Calculations on ScYBa₂O₅ in Cmc2₁ with r2SCAN + spin-orbit coupling yield a spin-splitting energy ΔE (VB) of 3 meV and a conduction band spin-splitting energy of 0.00 meV.
Calculations on Al₄AuYGe₂ in R-3m with r²SCAN yield a ΔH_f of -0.51 eV atom⁻¹.